Compound & Space group & System & Method & Result \\
\hline
β-SiC & - & - & non-SCC DFTB (tight binding) & ΔE relative to R3m -4.60 meV atom⁻¹ \\
WMo$_2$Pt$_6$ & #12 & -1.6% strain applied along the [001] axis & DFT (PBEsol) & maximum first-shell Pt–neighbour separation r$_{max}$ 2.802 Å; mean transverse normal strain 0.422 % \\
HfWSi & P3m1 & - & r2SCAN meta-GGA & bulk elastic modulus 164 GPa \\
Mo2N & I41/amd & -1% biaxial strain in the (001) plane & DFT (PBEsol) & DOS near E$_F$ (about ±0.2 eV) 0.676 states/eV per atom; E$_{strained}$ − E$_{unstrained}$ 4.245 meV atom⁻¹; ⟨σ$_∥$⟩ (tension positive) -6.004 GPa \\
AgCu$_5$Sn$_2$ & #6 & under biaxial strain of +1% in the (100) plane & DFT (PBEsol) & maximum first-shell Sn–neighbour separation r$_{max}$ 3.008 Å; perpendicular strain ε$_⊥$ along the (100) normal -1.307 % \\
PtAg$_3$ & #221 & under biaxial strain of +0.75% in the (001) plane & DFT (PBEsol) & V/N 16.2 A^3/atom \\
TaCr5N6 & C2/m & - & DFT (PBE) & DOS near E$_F$ (about ±0.4 eV) 0.671 states/eV per atom \\
NdMn4Bi12 & Im-3 & - & DFT (PBE) & formation energy per atom 0.07 eV per atom \\